At the r2SCAN-L level, orthorhombic ordered GaAs0.5P0.5 (Pmc21, #26) (1 + 1 superlattice) shows an average electron effective mass of 0.18 m_e.
At the r2SCAN meta-GGA level, Zr2Mn2Co2SnPb (P-4m2) (1 + 1 superlattice) (remark: not the ground state) shows a density of electronic states g(E) within roughly 0.4 eV on either side of the Fermi level of 0.764 states/eV per atom, a spin polarization around the Fermi energy of -68.56 % and a highest spin magnetic moment among all atomic sites of 3.618 μB.
According to HSE06 hybrid DFT, KYbSe2 (P63/mmc) has a density of 5.467 g cm⁻³, a mean nearest-neighbour distance of 2.949 Å, a length of lattice vector a of 4.116 Å, a cell parameter along the c axis of 15.32 Å and an average bond length from K to its 6 closest atoms of 3.301 Å.
At the HSE06 hybrid DFT level, orthorhombic TaRh2Ni (Amm2, #38) shows a heat of formation of -0.60 eV atom⁻¹.
According to MACE-MPA-0 (machine-learned potential), Ti8CoIr (P21/m) (2 + 2 superlattice) has a K_0 of 141 GPa.
According to r2SCAN meta-GGA, monoclinic ordered Ta2In0.5Ga0.5 (C2/m, #12) has a density of electronic states g(E) within roughly 0.4 eV on either side of the Fermi level of 0.729 states/eV per atom.
At the r2SCAN meta-GGA level, Cu5Al (P-62m) shows a heat of formation of -0.14 eV atom⁻¹.
According to SG4, PbMgSeTe (P63mc) has a heat of formation of -0.60 eV atom⁻¹.
According to LAK, Zr2PdAuGa2 (P-6m2) (1 + 1 superlattice) has a density of electronic states g(E) within roughly 0.4 eV on either side of the Fermi level of 0.691 states/eV per atom.
According to PET-OMat-S (machine-learned potential), Ir3Au2 (R-3m) has a cell volume per atom of 15.8 Å³ per atom.
At the r2SCAN meta-GGA level, hexagonal TaMoC2 (P-6m2, #187) (4 + 4 superlattice) shows a density of electronic states g(E) within roughly 0.4 eV on either side of the Fermi level of 0.474 states/eV per atom.
According to vdW-DF-cx, Ir2Ni3 (I4/mmm) has a density of electronic states g(E) within roughly 0.4 eV on either side of the Fermi level of 1.569 states/eV per atom.
At the MGGAC level, orthorhombic B2SbP (Pmc21, #26) shows a directionally averaged hole effective mass (harmonic mean) of 0.327 m_e.
According to BEEF-vdW, tetragonal ordered CuAl0.5Ga0.5S2 (I-4, #82) (1 + 1 superlattice) has a median energy of optical transitions of 5.485 eV.
According to Stillinger-Weber (force field), Cd4S2SeTe (I-4) has a K_0 of 54 GPa.
According to optPBE-vdW, orthorhombic ZrI2Cl (Ama2, #40) (remark: doubtful: it includes the strain energy of another functional's geometry) has a heat of formation of -1.53 eV atom⁻¹.